Calculated properties

## InS (Pbca, #61)
HSE06 results
calculated band gap: 2.39 eV
experiment: InS (β, orthorhombic, Pnnm): band gap = 2.07 eV (indirect)